Calculated properties

4H-SiC in P63mc, P on Si's site next to interstitial H, 4H polytype, charge +1, spin 1/2, on the hexagonal site of Si, about C3v symmetry, nucleus: Si with 4 C at 1.86 to 1.93 Å, 2.65 Å from the atom with the most spin, mean of 3 alike / HSE (remark: this charge is never the stable one; the isotropic part lacks core polarization) / ²⁹Si principal hyperfine coupling constant (smallest in magnitude): -41.0 MHz / ²⁹Si hyperfine parameter A2 (principal values ordered by magnitude): -42.0 MHz / ²⁹Si principal hyperfine coupling constant of largest magnitude: -45.1 MHz